Computed values

## an adlayer of CH3O on Si-terminated HfSi(210) (axes b < c < a), 1.07 nm² cell
optB88-vdW//rev-vdW-DF2 results
remark: not checked against measurements; the surface itself rearranges; may be far too high, as forms that rebuild the surface were set aside
mean energy of formation per adspecies at a surface density of 15.0 nm⁻², relative to CH4(g), H2O(g) and H2(g): 1.00 eV

## non-crystalline In–Ga–Zn oxide with [In]:[Ga]:[Zn] = 1:2:1, O atom (neighbours Ga at 1.86 Å (which has 3 O), Ga at 1.95 Å (4 O), In at 2.16 Å (5 O); 1.93 Å from the defect) at an O vacancy holding one H (charge 0; as H on metal; the missing O was bonded to 1 In, 1 Ga and 1 Zn; nearest metals In at 2.0 Å, Zn at 2.1 Å, Ga at 2.5 Å, Ga at 3.2 Å and Zn at 3.5 Å)
r²SCAN results
remark: not checked against measurements; a learned potential made the glass; this form is never the stable one in HSE06
¹⁷O a_iso: -27.8 MHz
principal value of A(¹⁷O) with the smallest magnitude: -13.9 MHz
¹⁷O hyperfine coupling A_yy (intermediate-magnitude principal value): -14.3 MHz
¹⁷O hyperfine principal value (largest in magnitude): -55.3 MHz